DFT results

C6NbTi5 (P-3m1), substitutional Mg impurity at the Ti site (site 1 of 3), 1 in 20 / r2SCAN / substitution energy 4.36 eV
La2Mg4PdPt (Amm2), substitutional Ba impurity at the La site (next to 10 Mg and 3 Pd), 1 in 6 / r2SCAN / substitution energy 0.69 eV
As3Ga4In2Sb3 (P31m), substitutional Al impurity at the In site, 1 in 6 / PBEsol / substitution energy -0.22 eV
In4Pd5Pt4 (P-1), substitutional Ga impurity at the In site, 1 in 8 / r2SCAN+SOC (remark: doubtful: it includes the strain energy of another functional's geometry) / substitution energy -0.03 eV
bromellite (BeO), substitutional H impurity at the O site, 1 in 36 / MACE-MPA-0+D3(BJ) (machine-learned potential) / substitution energy 5.42 eV
PPdSc (P31m), substitutional Au impurity at the Pd site, 1 in 9 / PET-OMat-S (machine-learned potential) / substitution energy 1.12 eV
L12 AuCu3 (Pm-3m), substitutional Ga impurity at the Cu site, 1 in 24 / SevenNet-l3i5 (machine-learned potential) / substitution energy -0.23 eV
Al3Pt2 (P-3m1), substitutional Nb impurity at the Al site (6-fold site), 1 in 18 / AM05 (remark: doubtful: it includes the strain energy of another functional's geometry) / substitution energy 2.56 eV
Cr2MgO4 (I41/amd), substitutional Pt impurity at the Cr site, 1 in 8 / optB88-vdW (remark: doubtful: it includes the strain energy of another functional's geometry) / substitution energy 5.54 eV
Hf2MgNi9 (P4/mmm), substitutional Zr impurity at the Hf site, 1 in 8 / PBEsol / substitution energy 0.21 eV
Pb3S4Sn (P21/m), substitutional Li impurity at the Pb site (site 2 of 3), 1 in 12 / HSE06 (remark: doubtful) / substitution energy -0.56 eV
AlGaInSb3 (Pm), substitutional Cd impurity at the Al site (site 2 of 2), 1 in 4 / HSE06 (remark: doubtful: it includes the strain energy of another functional's geometry) / substitution energy 0.90 eV
shandite (Ni3Pb2S2), substitutional Zn impurity at the Ni site, 1 in 12 / r2SCAN+rVV10 (remark: doubtful) / substitution energy 0.57 eV
A15 AuV3, substitutional Fe impurity at the Au site, 1 in 8 / PBEsol / substitution energy -0.62 eV
La2LuO6Sc (P-6m2), substitutional F impurity at the O site (next to 3 Lu), 1 in 24 / SevenNet-0 (machine-learned potential) (remark: doubtful: the cell, or its vacuum, may be too small for this result) / substitution energy 0.03 eV
D022 Al3Ti, substitutional Pd impurity at the Al site (site 2 of 2), 1 in 27 / PBEsol / substitution energy -0.25 eV
AuAl (P-6m2), Ge substituting for Al, 1 in 12 / r2SCAN / substitution energy 1.11 eV
IrSiTi (Pnma), substitutional Sn impurity at the Ir site, 1 in 8 / r2SCAN / substitution energy 3.41 eV
Ag3Ba2MgZn4 (C222), substitutional Ga impurity at the Zn site (site 1 of 3), 1 in 12 / SOGGA (remark: doubtful: it includes the strain energy of another functional's geometry) / substitution energy -0.36 eV
Co2PtY5 (Fmmm), substitutional Zn impurity at the Co site, 1 in 8 / optPBE-vdW (remark: doubtful: it includes the strain energy of another functional's geometry) / substitution energy 0.29 eV
Ti3Co2Pd2As4 (Pm), Pt substituting for Pd (10-fold site), 1 in 6 / r2SCAN+SOC (remark: doubtful: it includes the strain energy of another functional's geometry) / substitution energy 0.08 eV
AgAl7Ca2 (C222), substitutional Cd impurity at the Al site (site 4 of 5), 1 in 21 / LDA (remark: doubtful: it includes the strain energy of another functional's geometry) / substitution energy -0.03 eV
ScGaAlN3 (P63mc), P substituting for N (next to 3 Al and 1 Sc), 1 in 18 / GAM (remark: doubtful: it includes the strain energy of another functional's geometry) / substitution energy 1.26 eV
MgPd2Cu (I4/mmm), Au substituting for Pd (site 1 of 2), 1 in 16 / r2SCAN / substitution energy 0.27 eV
Ni5Sb2 (P-1), substitutional Bi impurity at the Sb site (10-fold site), 1 in 8 / OFR2 (remark: doubtful: it includes the strain energy of another functional's geometry) / substitution energy 1.05 eV
GeNi4Sb3Y2 (P-4m2), substitutional As impurity at the Sb site (4-fold site), 1 in 12 / PBEsol / substitution energy -0.72 eV
AlHfNiPd (P63mc), substitutional Au impurity at the Ni site, 1 in 8 / PET-OMat-S (machine-learned potential) / substitution energy 0.14 eV
Hf2S4Se2Ta (P-1), substitutional Cl impurity at the Se site, 1 in 8 / rev-vdW-DF2 (remark: doubtful: it includes the strain energy of another functional's geometry) / substitution energy -1.05 eV
Mo2S8SnV (P3m1), substitutional In impurity at the Mo site (site 1 of 2), 1 in 6 / r2SCAN+rVV10 / substitution energy 3.94 eV
H3Pu (P63/mmc), substitutional La impurity at the Pu site, 1 in 6 / GAM / substitution energy -0.98 eV
2H-CuO2Y (P63/mmc), substitutional Sb impurity at the Y site, 1 in 8 / PET-OMat-S+D3(BJ) (machine-learned potential) / substitution energy 6.53 eV
PtS5Se3Sn3 (Pm), substitutional Cl impurity at the S site (site 1 of 5), 1 in 10 / r2SCAN+D3(BJ) / substitution energy -0.18 eV